Calculated properties

ruthenium nickel silicide RuNi₃Si₄ in R3
functional: optPBE-vdW
average DOS within approximately ±0.4 eV of the Fermi level: 0.305 states/eV per atom

barium osmium bismuth oxide BaOsBiO₆ in P312
functional: HSE06 hybrid DFT
average DOS within approximately ±0.4 eV of the Fermi level: 0.192 states/eV per atom
DOS spin polarization near E_F: 98.44 %
highest spin moment of any atom: 0.709 μ_B

magnesium gallium nitride Mg₆Ga₅N in R3̄c, silicon-on-gallium substitution (10-fold site), sublattice concentration 1/10
functional: DFT (PBEsol)
average DOS within approximately ±0.4 eV of the Fermi level: 0.297 states/eV per atom

Ti₃Ni intermetallic in Imm2, aluminum-on-nickel substitution, doped with 11.1% aluminum
functional: HSE06 hybrid DFT
average DOS within approximately ±0.4 eV of the Fermi level: 0.715 states/eV per atom

Y₂NiZn₇ intermetallic in P4̄m2, neutral nickel antisite on the zinc site (site 1 of 5), 30-atom simulation cell
functional: r2SCAN+rVV10
average DOS within approximately ±0.4 eV of the Fermi level: 0.556 states/eV per atom

MoIr₅ intermetallic in Amm2
functional: SCAN+rVV10
average DOS within approximately ±0.4 eV of the Fermi level: 0.753 states/eV per atom

MgLa₂Y intermetallic in C2/m
functional: r2SCAN+SOC
average DOS within approximately ±0.4 eV of the Fermi level: 1.181 states/eV per atom

FeNi7 in P-6m2
functional: SCAN+rVV10
average DOS within approximately ±0.4 eV of the Fermi level: 1.012 states/eV per atom
DOS spin polarization near E_F: -71.69 %
highest spin moment of any atom: 2.747 μ_B